Calculated properties

| Crystal | Symmetry | Case | Functional | Remark | Result |
|---|---|---|---|---|---|
| gaseous BMe2(NHMe) | - | name: dimethyl(methylamino)borane | ωB97M-V without VV10//ωB97X-D3(BJ) | not checked against measurements | orientationally averaged static electronic polarizability 9.41 Å³ |
| Li5Ni3N3 | P-62m, #189 | - | r2SCAN + Boltzmann transport | this method missed its lab check | phonon-limited electrical resistivity along a at 295 K 51.1 μΩ cm; ρc(295 K), phonon-limited 0.926 μΩ cm; phonon-limited electrical resistivity at 295 K, averaged over directions 2.68 μΩ cm |